Formula, System, Functional, Remark, Defect-induced shift in the O 1s binding energy of the same atom [eV], "O 1s binding-energy shift excluding final-state screening, vs. the same atom with no defect [eV]", Core-hole screening contribution to the O 1s shift with respect to the same atom in the absence of the defect [eV]
SiO2/Si3N4 stack, O atom (bonded to 2 Si at 1.67 to 1.68 Å and 1 Na at 2.56 Å; bonded to the added Na; 4.1 Å into the amorphous SiO2 from the interface) at interstitial Na (charge +1; 2.9 Å into the amorphous SiO2 from the interface) in a stack, PBEsol ΔSCF on HSE06 geometries, atoms' shifts narrowly missed their lab check; one small model of the interface, 0.99, 1.10, -0.11